| Compound | Symmetry | Case | Method | Remark | Result | experimental value |
|---|---|---|---|---|---|---|
| cubic AlAs | - | -3.6% uniaxial strain along [110] | GW (G0W0@PBEsol) | - | calculated bandgap energy 1.6 eV | unstrained AlAs (F-43m): band gap = 2.16 eV (298 K) |
| cubic Rb4I3F | Pm-3m | - | r2SCAN+D3(BJ) | doubtful: it includes the strain energy of another functional's geometry | ΔH_mix relative to RbI (Fm-3m) and RbF (Fm-3m) 163.7 meV/atom | - |